First-principles data

organosilicate glass (SiCOH) with one methyl group to three Si (modelled as Si30C10O55H30), reaction Si-O + CH3OH → Si-OCH3 + H-O of one molecule with one Si-O bond, lowest found in a search over such bonds; r2SCAN on r2SCAN+rVV10 geometries (remark: barely checked against measurements; the glass is a bond-switching model; probably about 0.2 eV too low, to judge by coupled cluster on molecules); energy of the activated complex relative to the free gas and the bare glass 0.57 eV
zinc-blende GaAs in F-43m, Ir on Ga's site, net spin 0 μB at charge +2 and 1 μB at charge +1; DD-r2SCAN + one-dimensional multiphonon theory with HSE06 coupling (remark: such values missed their lab check badly, and real capture can be far faster); hole capture cross section by direct multiphonon emission at 300 K for the defect in charge state +1 2.9e-15 cm²
amorphous Hf2Si2O5N2, reaction Hf-O + NH3 → Hf-NH2 + H-O of one molecule with one Hf-O bond, at one 2.02 Å bond picked for a low transition state, with the attacked Hf bonded to 6 O, and the leaving O to 2 Hf at an angle of 104° to the bond, in the product; r2SCAN+rVV10 (remark: a learned potential made the glass; other bonds change too); net Bader charge of the hafnium atom under attack 2.65 e; Bader charge of the leaving oxygen -1.32 e; Bader charge on the N atom of the molecule -1.41 e; AIM charge on the hydrogen atom being transferred 0.63 e
a 4-layer stack of GaS in AbbA CaaC AbbA BccB stacking, sites lettered from the bottom, anions in capitals; r2SCAN+rVV10; fixed lattice constant (a = a_monolayer) 3.576 Å
amorphous In-Ga-O with In:Ga = 2:1, O atom (of a hydroxyl; neighbours Ga at 1.87 Å (which has 5 O), In at 2.16 Å (6 O); H at 0.994 Å; 0.99 Å from the defect) at interstitial H (charge -1; as a hydroxyl; nearest metals Ga at 2.4 Å, In at 2.6 Å, Ga at 2.8 Å, In at 3.0 Å and In at 3.1 Å); HSE06 ΔSCF on r2SCAN geometries (remark: a learned potential made the glass; metals trap two of the electrons, and in HSE06 such forms are almost never as stable as charge +1; without the cell's charged background, about 0.2 eV higher per unit of positive charge); O 1s BE shift vs. mean O BE of the defect-free film 1.15 eV
N2H4 adsorbed on a freestanding MoS2 monolayer with one S vacancy per 16 top-layer S sites, adsorbed as the whole molecule, 0.72 per square nanometre; r2SCAN+rVV10; Bader net charge on the adsorbed molecule or its fragments 0.15 e; adsorbate-induced shift of the vacuum level -0.30 eV
reaction CH3OH* → CH3* + OH* on Rh(211) precovered with 1.7 hfac per nm², 1.78 nm² cell, hfac: hexafluoroacetylacetonate; rev-vdW-DF2 (remark: not checked against measurements; the layer has a lower arrangement that the search missed; the search may have missed a lower arrangement of the layer); reaction energy at infinite separation of the adsorbed species -0.59 eV
C-type yttrium sesquioxide, Ni_Y center, Y site in a shell of 6 O, mean radius 2.28 Å, charge states 0 and -1 with net moments of 1 μB and 2 μB respectively; HISS (remark: such values missed their lab check); emission FWHM at 0 K for electron capture in charge state 0 0.68 eV
a shorted capacitor of wurtzite Zn0.67Mg0.33O (0001) between W-ended WN(0001) electrodes, 8 cation planes thick, ordered alloy with zigzag chains of the rarer cation, NiAs-type WN strained to fit the film, single domain; r2SCAN+rVV10 (remark: the same calculation in HSE06 missed its lab check; an interface reacted; carriers spilled into the film in r2SCAN+rVV10, so barriers and fields reflect a pinned band edge, not the interface); electron Schottky barrier height with polarization pointing away from the interface -0.63 eV; electron barrier height for polarization directed toward the interface -0.75 eV; hole Schottky barrier height with polarization pointing away from the interface 2.77 eV; Schottky barrier for holes Φ_Bp (P toward the contact) 2.89 eV
S substituting for Mo at the tetragonal MoSi2(110)/N-terminated WC-type TaN(0001) coincidence interface, one solute per 0.71 nm² of interface, lattice-matched at 4:9 surface cells with a 0.1° twist, mismatch strain of 2.8% and 2.5% taken up by TaN; DFT-r2SCAN (remark: not checked against measurements; an idealized interface, with no sites tried inside the TaN); minimum segregation energy over all sites, relative to a substitutional site in bulk MoSi2 (negative if bound) -4.74 eV
Si0.5Ge0.5(100) with OH at each dimer's Si site and H at its Ge site, arranged on alternate sides of the dimer row, band of the Mo-O stretch of O bonded to Mo and Si (mixed with the Si-O stretch of O bonded to Mo and Si; one mode per cell) at the reacting site after the step O-H* + MoO2Cl2 → O-MoO2Cl* + HCl, 1.2 nm² surface cell; rev-vdW-DF2 (remark: one random arrangement of the alloy; the product may have lower forms); harmonic frequency ω 845 cm-1
molybdenum hemicarbide in Pbcn, Sn diffusion via vacancies, on the Mo site, paired with a V_Mo, axes a < c < b, rich limits from the pure elements or spontaneous vacancy formation, competing phases ignored; PBEsol on r2SCAN geometries (remark: the same calculation in r2SCAN missed its lab check; diffusion in real samples may be far faster); activation energy of diffusion with equilibrium vacancies, Mo-rich 5.43 eV; activation energy of diffusion with equilibrium vacancies, C-rich 5.13 eV